crystal, symmetry, case, functional, remark, result
diamond cubic silicon, -, "nearest-neighbor S_Si–Sb_Si pair, most stable geometry for each charge state", HSE06, a charge isn't stable at this strain, "ΔE_f at +2% biaxial strain in the (001) plane, lowest-energy defect orientation, q = 0 -247 meV"
ZnTe, F-43m, "vacancy of Zn, in its lowest form at each charge", HSE06, a charge isn't stable at this strain; not checked against measurements, "change in defect formation energy at +2% biaxial strain in the (001) plane, most favorable orientation, charge state -1, Fermi level at the VBM -54 meV"